Calculated properties

CoGeOS (space group P21/m); r2SCAN+rVV10 shifted to the HSE06 gap; refractive index at long wavelengths: 3.02; electronic permittivity: 9.12; refractive index at 589 nm: 2.68; birefringence at long wavelengths: 0.658; birefringence at 589 nm: 0.391; onset of direct absorption at 1 per μm: 1.25 eV